r2SCAN gives Sr4BaS5 (I4/mmm) (on the lattice of Sr4PbS5) a mean nearest-neighbour distance of 2.972 Å and an avg. NN distance at the Ba site (6 neighbors) of 3.048 Å. r2SCAN gives Li6S2Se (No. 139) (+1.5% biaxial strain in the (001) plane, other dimensions held) a mean nearest-neighbour distance of 2.520 Å, a smallest first-neighbour distance of sulfur of 2.511 Å and a longest S bond length in the first coordination shell of 2.515 Å. r2SCAN gives HfZr2SiC4 (No. 156) (+1.5% biaxial strain in the (11-20) plane, other dimensions held) a mean nearest-neighbour distance of 2.090 Å, a smallest first-neighbour distance of silicon of 1.911 Å and a longest Si bond length in the first coordination shell of 2.123 Å. r2SCAN predicts that magnesium boron nitride (No. 194) (+3% uniaxial strain along [1-100], other dimensions held) has a mean nearest-neighbour distance of 1.745 Å, a smallest first-neighbour distance of nitrogen of 1.342 Å and a longest N bond length in the first coordination shell of 2.076 Å.